Computed values

At the r²SCAN level, Ba3AlF9 (Pnma) shows a volumetric mass density of 4.89 g/cm³, an energy relative to the most stable decomposition products of 8 meV/atom and an energy of cohesion of 5.48 eV atom⁻¹.
According to r²SCAN, perovskite lanthanum tungsten nitride has a volumetric mass density of 9.35 g/cm³, an energy relative to the most stable decomposition products of -93 meV/atom and an energy of cohesion of 6.47 eV atom⁻¹.
According to r²SCAN, CaAl2Sb2O7 (R32) has a volumetric mass density of 4.10 g/cm³, an energy relative to the most stable decomposition products of 54 meV/atom and an energy of cohesion of 5.36 eV atom⁻¹.
At the r²SCAN level, NaBaAs (P-62m) shows a volumetric mass density of 4.29 g/cm³, an energy relative to the most stable decomposition products of -74 meV/atom and an energy of cohesion of 3.07 eV atom⁻¹.
At the r²SCAN level, La2Ni4Zn5 (Fmmm) shows a volumetric mass density of 7.56 g/cm³, an energy relative to the most stable decomposition products of 51 meV/atom, an energy of cohesion of 3.40 eV atom⁻¹ and a density of states at the Fermi level of 0.51 per eV per atom.
At the r²SCAN level, wurtzite indium phosphide shows a volumetric mass density of 4.70 g/cm³, an energy relative to the most stable decomposition products of -277 meV/atom and an energy of cohesion of 3.27 eV atom⁻¹. Experimentally, InP (F-43m) has a density of 4.79 g/cm³ (theoretical density) and a cohesive energy of 3.48 eV per atom.
According to r²SCAN, CaCu3Ru4O12 (Im-3) has a volumetric mass density of 6.74 g/cm³, an energy relative to the most stable decomposition products of 6 meV/atom, an energy of cohesion of 4.92 eV atom⁻¹ and a density of states at the Fermi level of 0.31 per eV per atom.
At the r²SCAN level, CuPdS2 (Pmna) shows a volumetric mass density of 5.30 g/cm³, an energy relative to the most stable decomposition products of 35 meV/atom, an energy of cohesion of 3.82 eV atom⁻¹ and a density of states at the Fermi level of 0.29 per eV per atom.
According to r²SCAN, CuIn2PS2 (I-4m2) has a volumetric mass density of 4.73 g/cm³, an energy relative to the most stable decomposition products of 16 meV/atom and an energy of cohesion of 3.53 eV atom⁻¹.
According to r²SCAN, ZrGeSb (P4/nmm) has a volumetric mass density of 7.46 g/cm³, an energy relative to the most stable decomposition products of 2 meV/atom, an energy of cohesion of 4.69 eV atom⁻¹ and a density of states at the Fermi level of 0.32 per eV per atom.
According to r²SCAN, KAl3Si3O10(OH)2 (Cc) has a volumetric mass density of 2.82 g/cm³, an energy relative to the most stable decomposition products of 8 meV/atom and an energy of cohesion of 5.90 eV atom⁻¹. Experiment gives KAl3Si3O10(OH)2 (muscovite, C2/c) a density of 2.9 g/cm³ (approximate, natural mineral).
At the r2SCAN+U level, orthorhombic Gd2TiO5 shows a volumetric mass density of 6.59 g/cm³ and an energy relative to the most stable decomposition products of -25 meV/atom.
According to r²SCAN, Hf2Fe3Si (P63/mmc) has a volumetric mass density of 10.80 g/cm³, an energy relative to the most stable decomposition products of -13 meV/atom, an energy of cohesion of 5.71 eV atom⁻¹ and a density of states at the Fermi level of 0.35 per eV per atom.
According to r2SCAN+rVV10, KNaCl2 (R-3m) has a volumetric mass density of 2.16 g/cm³, an energy relative to the most stable decomposition products of 19 meV/atom and an energy of cohesion of 3.36 eV atom⁻¹. Experimentally, Na0.5K0.5Cl (alloy, Fm-3m) has a density of 2.0538 g/cm³ (X-ray density from lattice constant).
At the r²SCAN level, LaAu2 (P6/mmm) shows a volumetric mass density of 12.14 g/cm³, an energy of cohesion of 4.48 eV atom⁻¹ and a density of states at the Fermi level of 0.722 per eV per atom.
At the r²SCAN level, Sr2FePdO6 (R-3) shows a volumetric mass density of 6.13 g/cm³, an energy relative to the most stable decomposition products of 39 meV/atom, an energy of cohesion of 4.86 eV atom⁻¹ and a density of states at the Fermi level of 0.17 per eV per atom.
According to PBEsol, Hf5AgSn3 (P63/mcm) has a volumetric mass density of 12.19 g/cm³, an energy relative to the most stable decomposition products of 7 meV/atom and a density of states at the Fermi level of 0.70 per eV per atom.
At the r²SCAN level, Ca2Ru3B5 (C2) shows a volumetric mass density of 5.27 g/cm³, an energy relative to the most stable decomposition products of -36 meV/atom, an energy of cohesion of 5.86 eV atom⁻¹ and a density of states at the Fermi level of 0.24 per eV per atom.
At the r²SCAN level, Sr5B4TeO14 (P4/mnc) shows a volumetric mass density of 4.57 g/cm³, an energy relative to the most stable decomposition products of -3 meV/atom and an energy of cohesion of 5.93 eV atom⁻¹.
According to r²SCAN, Ti2MnB2 (P4/mbm) has a volumetric mass density of 5.53 g/cm³, an energy relative to the most stable decomposition products of -13 meV/atom, an energy of cohesion of 5.73 eV atom⁻¹ and a density of states at the Fermi level of 0.26 per eV per atom.
According to r²SCAN, Cu2InAlSe3S (P1) has a volumetric mass density of 5.04 g/cm³, an energy relative to the most stable decomposition products of 24 meV/atom and an energy of cohesion of 3.73 eV atom⁻¹.
At the r²SCAN level, Rh2O3(II)-type alumina shows a volumetric mass density of 4.07 g/cm³, an energy relative to the most stable decomposition products of 101 meV/atom and an energy of cohesion of 6.35 eV atom⁻¹. In the lab, Al2O3 (phase not stated) shows a density of 4 g/cm³ (300 K) and a cohesive energy of 728.32 kcal/mol (0 K).
According to r²SCAN, Ba(OCN)I (Pnma) has a volumetric mass density of 4.26 g/cm³, an energy relative to the most stable decomposition products of 45 meV/atom and an energy of cohesion of 5.25 eV atom⁻¹.
According to r²SCAN, Y5Ru2O12 (C2/m) has a volumetric mass density of 5.60 g/cm³, an energy relative to the most stable decomposition products of -27 meV/atom and an energy of cohesion of 6.55 eV atom⁻¹.
At the r2SCAN+rVV10 level, lithium disilicate (Li2Si2O5) (Ccc2) shows a volumetric mass density of 2.48 g/cm³, an energy relative to the most stable decomposition products of 1 meV/atom and an energy of cohesion of 5.87 eV atom⁻¹. Experiment gives it a density of 2.454 g/cm³ (orthorhombic).
At the r²SCAN level, Sr2InN (Cmcm) shows a volumetric mass density of 4.83 g/cm³, an energy relative to the most stable decomposition products of 18 meV/atom, an energy of cohesion of 3.34 eV atom⁻¹ and a density of states at the Fermi level of 0.36 per eV per atom.
According to r²SCAN, Th3As2N2 (C2/m) has a volumetric mass density of 9.18 g/cm³, an energy relative to the most stable decomposition products of -54 meV/atom and an energy of cohesion of 6.53 eV atom⁻¹.
At the r2SCAN+U level, Mg4VO5 (C2/m) shows a volumetric mass density of 4.00 g/cm³ and an energy relative to the most stable decomposition products of 4 meV/atom.
According to r²SCAN, BaAg2SiS4 (I-42m) has a volumetric mass density of 4.58 g/cm³, an energy relative to the most stable decomposition products of -26 meV/atom and an energy of cohesion of 4.10 eV atom⁻¹.
According to r²SCAN, Cs2KSbBr6 (Fm-3m) has a volumetric mass density of 3.67 g/cm³, an energy relative to the most stable decomposition products of 32 meV/atom and an energy of cohesion of 2.79 eV atom⁻¹.
According to r²SCAN, MnRu3 (P63/mmc) has a volumetric mass density of 11.03 g/cm³, an energy relative to the most stable decomposition products of 35 meV/atom, an energy of cohesion of 5.56 eV atom⁻¹ and a density of states at the Fermi level of 0.71 per eV per atom.
According to r²SCAN, phase III sodium sulfate has a volumetric mass density of 2.74 g/cm³, an energy relative to the most stable decomposition products of -141 meV/atom and an energy of cohesion of 4.32 eV atom⁻¹. Experiment gives it a density of 2.696 g/cm³ (III (orthorhombic)). Experiment gives Na2SO4 (Fddd) a cohesive energy of 2877.2 kJ/mol (enthalpy of atomisation at 298.15 K).